Simulation summary

With r²SCAN, we obtain for CaBi2O6 (space group P42/mnm) a modulus of rigidity (G) of 57.7 GPa, a modulus of elasticity in tension of 150 GPa, a transverse contraction ratio of 0.30, a density of 7.24 g/cm3, a hydrostatic bulk modulus of 123 GPa and a universal anisotropy index (5G_V/GR + KV/KR − 6) of 2.6.